Calculated properties

## WMoSTe3 in P3m1
rVV10 results
a-axis lattice constant: 3.493 angstrom
cell length c: 13.82 angstrom

## CoFe, film, in (110) orientation,, about 10 Å thick
PBEsol results
a-axis lattice constant: 2.803 angstrom
length of lattice vector b: 3.964 angstrom
mean distance to the closest neighbouring atom: 2.392 angstrom
vertical height h between the lowest and highest atoms: 8.030 angstrom

## 4Hc-TaSe2
PBE+D3(BJ) results
a-axis lattice constant: 3.425 angstrom
cell length c: 24.77 angstrom
density: 8.944 g cm⁻³
mean distance to the closest neighbouring atom: 2.593 angstrom
average spacing between adjacent layers: 6.192 angstrom
measured: a = 3.434 Å (4Hc); TaSe2 (α): density 8.6 g/cm³

## CsRbNiF6 in F-43m, K-on-Rb substitution, 1 in 4
PBEsol results
a-axis lattice constant: 8.643 angstrom
average bond length at the dopant site (12 nearest neighbors): 3.047 angstrom
change in average atomic volume: -0.738 %

## MnSe in R-3m
PBEsol results
a-axis lattice constant: 3.753 angstrom
cell length c: 9.141 angstrom

## MoTe4Br, sheet
PBEsol results
a-axis lattice constant: 6.768 angstrom
length of lattice vector b: 15.71 angstrom
vertical height h between the lowest and highest atoms: 4.547 angstrom

## Rb2PtCl4 in P4/mmm
r2SCAN results
a-axis lattice constant: 7.182 angstrom
cell length c: 4.396 angstrom

## Heusler MnCo2Si, Pt-on-Co substitution, 1 in 16
PBEsol results
a-axis lattice constant: 5.601 angstrom
average bond length at the dopant site (8 nearest neighbors): 2.510 angstrom
change in average atomic volume: 2.257 %

## TaWN2 in P-6m2
r2SCAN results
a-axis lattice constant: 2.901 angstrom
cell length c: 5.774 angstrom

## ordered Mg0.75Zn0.25O in Cm, under -1.5% of biaxial strain in the (11-20) plane
PBEsol results
a-axis lattice constant: 5.602 angstrom
length of lattice vector b: 3.332 angstrom
cell length c: 10.03 angstrom

## ordered In0.5Ga0.5N, film, in (11-20) orientation,, about 8 Å thick (on the ordered crystal's own axes)
LDA results
a-axis lattice constant: 5.449 angstrom
length of lattice vector b: 5.748 angstrom
mean distance to the closest neighbouring atom: 1.938 angstrom
vertical height h between the lowest and highest atoms: 6.959 angstrom

## ordered Sn0.25Ge0.375Si0.375 in P3m1, In-on-Sn substitution (next to 1 Ge and 3 Si), 1 in 8
PBEsol results
a-axis lattice constant: 4.084 angstrom
cell length c: 13.49 angstrom
average bond length at the dopant site (4 nearest neighbors): 2.536 angstrom
change in average atomic volume: -0.373 %